DFT results

formula, case, theory, calculated smallest direct gap [eV]
SnSe (stannous selenide), "(110)-oriented film, thickness ≈ 8 Å", HSE03, 1.011